First-principles data

Formula & System & Functional & Remark & Quadrupole coupling C_Q of ⁶⁷Zn [MHz] \\
\hline
a-InGaZnO4 (cooling rate 3 K/ps) & Zn atom (bonded to 4 O; 3.66 Å from the defect) at interstitial H (charge -1; as H on metal; nearest metals Zn at 1.7 Å, In at 2.0 Å, Ga at 2.4 Å, Zn at 3.0 Å and Ga at 3.1 Å) & LAK on r²SCAN geometries & such values missed their lab check; a learned potential made the glass; usually not the lowest form at this charge & 27.6 \\